ScSeF (C2/m); r²SCAN+D3(BJ); mean electron mass 0.99 m_e
MgSc2SiO6 (R-3, no. 148); MN12-SX; computed smallest direct gap 6.718 eV
W4V3 (R-3m, no. 166); DFT-PBEsol; elastic constant C33 381.3 GPa; elastic constant C44 107.5 GPa; Poisson's ratio (Hill average) 0.342; longitudinal speed of sound in a polycrystal 5.227 km/s; transverse speed of sound in a polycrystal 2.559 km/s; elastic Debye temperature 350.8 K
La5P4As (Immm); DFT-PBEsol; energy of formation -1.6 eV/atom
C12H16Cl4N2O6Pt (P-1, no. 2), under 8 GPa pressure; rVV10 (remark: doubtful: the cell isn't fully relaxed); computed smallest direct gap 1.270 eV
Sr2CuO2Cl2 (I4/mmm, no. 139), same cell size and shape as Ca2CuO2Cl2; DFT-r2SCAN; density of states within about 0.2 eV of the Fermi level 0.109 states/eV per atom
Cu2MnHfS4 (Fmm2, no. 42); mBEEF; net moment 0.0 μB/atom
In5P2As3 (I-4m2, no. 119); GFN1-xTB (tight binding); volume 27 Å³/atom
MgRuO4 (I4_1/a, no. 88); MS1; computed band gap 0.0 eV
Pd2SSe (P-4m2, no. 115); PBEsol+SOC; computed band gap 0.0 eV
TaAgGa2 (P4/mmm, no. 123); MS2; volume 16 Å³/atom
Ca2LaNbO6 (C2/m, no. 12); SCAN; mean electron mass 0.90 m_e